* WHCp adsorbed on W(110): rev-vdW-DF2 shortest bond from adsorbate W to surface W 2.58 Å, shortest bond from adsorbate H to surface W 1.91 Å, longest W-C bond length within the adsorbate 2.38 Å, longest C-C bond length within the adsorbate 1.43 Å, W-H bond length within the adsorbate 1.83 Å